α-Al2O3 (R-3c), vanadium (V, which isn't a vacancy) on Al's site, net spin 1 μB at charge +1 and 2 μB at charge 0 | r2SCAN (remark: such values missed their lab check) | relaxation energy (charge +1, from the geometry of charge 0): 1.10 eV | Huang Rhys factor (charge +1, from the geometry of charge 0): 13 | effective phonon energy (charge +1, along the +1/0 configuration coordinate): 75 meV | relaxation energy (charge 0, from the geometry of charge +1): 1.19 eV | Huang Rhys factor (charge 0, from the geometry of charge +1): 14 | effective phonon energy (charge 0, along the +1/0 configuration coordinate): 76 meV
bare Ir(111) surface, ordered monolayer of the carboxylic acid C9H18O2 (R-COOH → RCOO* + ½ H2, R = octyl), coverage 4.49 molecules nm⁻², 2 per surface cell | optB88-vdW on rev-vdW-DF2 geometries (remark: this kind of calculation missed its lab check; such changes were mostly too negative; noisy by about 0.05 eV) | change in work function on coating: -2.12 eV
amorphous In-Zn-O with In:Zn = 1:1, O atom (bonded to 2 In and 2 Zn; 3.50 Å from the defect) at interstitial H (charge -1; as a hydroxyl; nearest metals In at 2.2 Å, Zn at 2.3 Å, Zn at 2.3 Å, Zn at 2.5 Å and Zn at 2.8 Å) | r2SCAN (remark: not checked against measurements; a learned potential made the glass; it may ionize in a larger cell; metals trap two of the electrons, and in HSE06 such forms are almost never as stable as charge +1; without the cell's charged background, about 0.2 eV higher per unit of positive charge; with the core hole its sign may differ) | initial-state O 1s binding-energy shift (relative to its element's mean in the defect-free film): 0.04 eV | initial-state O 1s binding-energy shift (relative to the same atom without the defect): 0.06 eV
an O vacancy with added N near the interface of Al2O3 on As-terminated GaAs(001), 1.8 Å into the amorphous Al2O3 from interface 1, the upper As-terminated (001) face of GaAs against Al2O3 | r2SCAN (remark: one site in one model; not checked against measurements) | passivation reaction energy (negative if exothermic) exchanging atoms with N2 molecules (Fermi level at mid-gap of GaAs): -3.91 eV | passivation reaction energy (negative if exothermic) from NH3, releasing 3/2 H2 (Fermi level at mid-gap of GaAs): -2.92 eV
splitting of surface-bound IrF₆ into surface-bound IrF₅ and F on the Al/Ir-terminated (110) face of IrAl already carrying 15.6 adsorbed iridium atoms per square nanometer, supercell area of 1.02 nm² | harmonic transition-state theory on RPBE//rev-vdW-DF2 (remark: DFT didn't follow the whole path; may be too fast, as any rise to the separated fragments isn't counted) | log10 of the forward rate constant in s⁻¹ (200 °C): 2.4 | log10 of the forward rate constant in s⁻¹ (300 °C): 4.2 | log10 of the forward rate constant in s⁻¹ (400 °C): 5.4 | log10 of the reaction probability per collision from the gas (300 °C): -0.1
cuprite cuprous oxide, Pt interstitial defect | r2SCAN | distance from the Pt atom to its nearest neighbour, O (charge 0): 2.05 Å
In₃AlAs₄ (P-43m, cubic), substitutional Rh on the Al site, ordered compound, μi set to the pure elements | HSE06 (remark: a hybrid suits this metal reservoir poorly; not checked against measurements) | formation energy with Fermi level in mid gap: 2.10 eV | most stable charge with Fermi level in mid gap: 0.00 e | formation energy with Fermi level at valence band top (charge +2): 1.54 eV | formation energy with Fermi level at valence band top (charge +1): 1.66 eV | formation energy with Fermi level at valence band top (charge 0): 2.10 eV | formation energy with Fermi level at valence band top (charge -1): 2.81 eV
amorphous indium gallium zinc oxide with an atomic ratio of In:Ga:Zn = 1:4:1, O atom (neighbours Ga at 1.81 Å (which has 4 O), Ga at 1.82 Å (4 O), Zn at 2.03 Å (5 O)), quenched structure 3, no defects | r2SCAN (remark: not checked against measurements; a learned potential made the glass) | initial-state O 1s binding-energy shift (relative to its element's mean in the defect-free film): 0.04 eV
Pd2Si (P-62m), interstitial Cl, most stable site, Cl next to 9 Pd and 2 Si, host Si displaced off the lattice sites, Cl taken from Cl2 gas | r2SCAN (remark: not checked against measurements) | solution energy (without zero-point energy): 2.14 eV | solution energy (with zero-point energy): 2.16 eV
first transition state of the Si-N bond-breaking wet-etch reaction between aqueous H₃PO₄ and Si(NH₂)₃-NH₂ (SiN_x cluster model), 2 further explicit waters, etchant at 1 mol/L, associative path; at this point: Si-O forms and H transfer | ωB97M-V/SMD//B3LYP-D4 | Si-N Wiberg bond order (bond to the leaving group): 0.53 | intrinsic atomic orbital charge on the central Si: 1.77 e | intrinsic atomic orbital charge on the leaving N: -0.78 e | Si-O Wiberg bond order (forming bond): 0.07
wurtzite gallium nitride (P6₃mc, hexagonal), substitutional Mn on the Ga site paired with substitutional F on the N site, charge state +1, total spin 5/2, point group approx. Cs | DD-PBE0 on HSE06 geometries | net spin on all the F atoms: 0.06 electrons | net spin on all the Ga atoms: 0.10 electrons | net spin on all the Mn atoms: 4.55 electrons | net spin on all the N atoms: 0.28 electrons
amorphous indium gallium zinc oxide with an atomic ratio of In:Ga:Zn = 10:1:1, In atom (bonded to 5 O at 2.04 to 2.15 Å), quenched structure 5, no defects | LAK on r2SCAN geometries (remark: such values missed their lab check, which had only other elements; a learned potential made the glass) | quadrupole coupling C_Q of ¹¹⁵In: 164 MHz
α-quartz SiO2 (P3221), interstitial B, net spin 0 μB at charge -1 and 1 μB at charge -2, in a metastable form at charge -2 | r2SCAN | mass-weighted displacement ΔQ between the charge states (-1/-2): 3.58 amu^½ Å | largest displacement of an atom between the charge states (-1/-2): 0.48 Å
zinc-blende GaAs (F-43m), As on Ga's site next to B on Ga's site, charge +1, spin 1/2, about Cs symmetry, nucleus: As with 1 B at 2.13 Å, 2 Ga at 2.51 Å and 1 As at 2.65 Å, with the most spin | PBEsol on HSE06 geometries | quadrupole coupling eQVzz/h of ⁷⁵As: 93.4 MHz | net spin on the atom (in its Voronoi cell): 0.213 electrons
barium titanate(110) slab (P4mm, tetragonal), tetragonal perovskite structure, 16.8 Å slab, a cut that shares one atomic plane's atoms between the two sides, with O outermost on both sides, reconstructed in a cell of 6.96 × 6.96 Å at 107°, for the outermost O atom | r2SCAN (remark: in r2SCAN the structure is unstable, or nearly so, even before it's strained; may depend on the slab's thickness) | Bader charge: -1.19 e | shortest O-Ti distance: 1.76 Å
HCOO on the Ru(10-15) surface at a p-cymene precoverage of 0.6 molecules nm⁻², 1.69 nm² cell, cymene: p-cymene | optB88-vdW//rev-vdW-DF2 (remark: the same calculation in rev-vdW-DF2 missed its lab check on clean surfaces; the search may have missed a lower arrangement of the layer) | formation energy (against H2O(g), CH4(g) and H2(g)): -0.17 eV
Zn/Ta co-substituted anatase TiO₂ with 4 Zn and 8 Ta on the Ti sublattice per 12 f.u., most stable configuration found, cell and ions fully relaxed, P-1 symmetry, ideal anatase axes (a ≤ b) | LDA (remark: not checked against measurements) | lattice constant a: 3.818 Å | lattice constant b: 3.843 Å | lattice constant c: 10.214 Å | volume per formula unit: 37.47 Å³ | largest deviation of a cell angle from 90°: 0.4 degrees
gas-phase abstraction W((CH3)3CN)2(N(CH3)2)2 + H → W((CH3)3CN)2(CH3NCH2)(N(CH3)2) + H2 | ωB97M-V//ωB97X-D3(BJ) | Eckart tunneling factor at the highest transition state (100 °C): 2.4 | Eckart tunneling factor at the highest transition state (200 °C): 1.7 | Eckart tunneling factor at the highest transition state (300 °C): 1.5 | Eckart tunneling factor at the highest transition state (400 °C): 1.3
Ta atom inserted into amorphous Ti₃₅Al₁₅N₅₀, inserted into the largest voids, then relaxed, average over sites | RPBE on r2SCAN geometries (remark: not checked against measurements; a learned potential made the glass; an estimate, as the glass settled further at some sites) | solution energy (against bulk Ta): 0.43 eV
bare monoclinic HfO₂(-111), reaction WF5* → WF4* + F* (further dissociation; following WF6 → WF5* + F*; the grafted W is bonded to two O of the surface), 1.31 nm² supercell | rev-vdW-DF2//r2SCAN+rVV10 (remark: not checked against measurements) | reaction energy: -0.78 eV | reaction energy (to the product, at the best site found): -1.70 eV
pristine (010) facet of Pnma NiSi (smallest lattice constant b), C atom (bonded to 3 H and C; one of 2 alike) of intact adsorbed ZnEt2, θ = 0.44 nm⁻² | RPBE ΔSCF on r2SCAN+rVV10 geometries (remark: not checked against measurements; the thin slab distorts; the surface is metastable, as it has a lower form; at best metastable, as a reacted form is lower) | core-level C 1s binding-energy shift (relative to C bonded to 3 H and C in gaseous ZnEt2, after adding the adsorbate-free surface's work function): -1.69 eV
bare tetragonal SrTiO3(001), TiO2-ended, ordered monolayer of the sulfonic acid C18H38O3S (R-SO3H → RSO3* + H*, R = octadecyl, H* on a surface anion), coverage 2.2 molecules nm⁻², 2 per surface cell | rev-vdW-DF2 (remark: this kind of calculation missed its lab check; such tilts were far too large) | mean tilt of the tails from the surface normal: 65.5 degrees
3C-silicon carbide (F-43m, cubic), substitutional W on the Si site, 3C polytype, charge +1, spin 1/2, about D2d symmetry, nucleus: Si with 4 C at 1.87 to 1.90 Å, 3.13 Å from the atom with the most spin, mean of 8 alike | HSE06 (remark: the isotropic part lacks core polarization) | isotropic ²⁹Si hyperfine coupling a: -44.9 MHz | axial ²⁹Si hyperfine coupling b (A∥ = a + 2b): -2.97 MHz
otherwise H-terminated Si(001)-2×1, gain peak (mostly the symmetric C-H stretch of CH3 bonded to Ge) in the infrared difference spectrum (after less before, reacting groups only, field normal to the surface, 20 cm-1 line width) of the step SiH3CH3(g) → SiH3* + CH3* (at the two atoms of one dimer (bare Ge and bare Ge)), 2.4 nm² surface cell | r2SCAN+rVV10 (remark: not checked against measurements; the product may have lower forms) | infrared intensity gained (per cell, as that of one line of the same height): 3.2 km/mol
amorphous indium gallium zinc oxide with an atomic ratio of In:Ga:Zn = 1:1:4, O atom (neighbours Zn at 1.88 Å (which has 4 O), In at 2.06 Å (3 O), In at 2.14 Å (5 O); 2.91 Å from the defect) at an O vacancy with one H 3.6 Å away (charge 0; as H on metal; the missing O was bonded to 2 In and 2 Zn; the metals nearest to the vacant site are In at 1.9 Å, In at 2.2 Å, Zn at 2.3 Å, Zn at 2.5 Å and In at 3.5 Å) | HSE06 on r2SCAN geometries (remark: not checked against measurements; a learned potential made the glass; it may ionize in a larger cell; this form is never the stable one in HSE06) | isotropic ¹⁷O hyperfine coupling: -63.2 MHz | principal ¹⁷O hyperfine value (smallest in size): -50.7 MHz | principal ¹⁷O hyperfine value (middle in size): -51.1 MHz | principal ¹⁷O hyperfine value (largest in size): -87.7 MHz
In₂O₃ (amorphous), In atom (bonded to 5 O; to 6 O without the defect; 2.62 Å from the defect) at an O vacancy holding one H (charge +1; as H on metal; the missing O was bonded to 4 In; nearest metals In at 2.0 Å, In at 2.4 Å, In at 2.5 Å, In at 2.6 Å and In at 3.4 Å) | r2SCAN (remark: such values missed their lab check, which had only other elements; a learned potential made the glass) | quadrupole coupling C_Q of ¹¹⁵In: 165 MHz | field-gradient asymmetry η: 0.64
m-zirconia, substitutional Ir on the Zr site, charge +3, spin 2, about C1 symmetry, nucleus: O with 1 Ir at 1.86 Å and 2 Zr at 2.20 to 2.26 Å, 1.86 Å from the atom with the most spin | r2SCAN on HSE06 geometries (remark: in a test radical the isotropic part was over 25% off the all-electron value) | isotropic ¹⁷O hyperfine coupling a: -9.86 MHz | axial ¹⁷O hyperfine coupling b (A∥ = a + 2b): 6.24 MHz
adsorbate-free (100) surface of Si₀.₅Ge₀.₅ with p(2×2)-ordered tilted dimers, O atom (bonded to O, and to Si of the surface) of intact adsorbed O2, θ = 0.82 nm⁻² | r2SCAN ΔSCF on r2SCAN+rVV10 geometries (remark: not checked against measurements; one random arrangement of the alloy; at best metastable, as a reacted form is lower) | initial-state part of the O 1s shift (relative to O bonded to 2 H in gaseous H2O): 1.22 eV
saddle point for gas-phase formation of Y(SiClF₂)Cl₂ from YCl₃ and SiF₂ by insertion, reaction path with 2S+1 = 1 | ωB97X-D3(BJ) | Y-Cl distance (breaking bond): 3.32 Å | Y-Cl Mayer bond order (breaking bond): 0.14 | Y-Si distance (forming bond): 2.74 Å | Y-Si Mayer bond order (forming bond): 0.57 | Si-Cl distance (forming bond): 2.10 Å | Si-Cl Mayer bond order (forming bond): 1.07
interstitial Ga near the a-HfO₂/a-In₃GaZn₂O₈ interface, 3.5 Å into the amorphous HfO2 from interface 1, bonded to 5 O at charge +3, bonded to 1 Hf + 3 O at charge +1, Fermi level at the VBM of amorphous In3GaZn2O8, against α-Ga | HSE06 (remark: one site in one model; not converged with the cell's size; a hybrid's energy for a metal is a doubtful reference; not checked against measurements) | formation energy (charge +3): -7.19 eV | formation energy (charge +2): -3.79 eV | formation energy (charge +1): -1.52 eV
amorphous indium gallium zinc oxide with an atomic ratio of In:Ga:Zn = 4:1:1, Ga atom (bonded to 5 O; 3.70 Å from the defect) at an O vacancy (charge +2; the missing O was bonded to 4 In; nearest metals In at 2.2 Å, In at 2.4 Å, In at 2.5 Å, In at 2.7 Å and In at 3.6 Å) | r2SCAN (remark: such values missed their lab check; a learned potential made the glass) | quadrupole coupling C_Q of ⁷¹Ga: 11.7 MHz | field-gradient asymmetry η: 0.67
an O vacancy with added NH near the interface of amorphous SiO2 on amorphous InGaZnO4, 0.3 Å into the amorphous SiO2 from interface 1 | TASK (remark: one site in one model; a metastable level in HSE06; the passivant doesn't stay bonded at the defect; includes a wider rearrangement of the stack; an unsure charge correction; the same calculation in HSE06 missed its lab check) | transition level above valence band of amorphous InGaZnO4 (+6/+5): 0.86 eV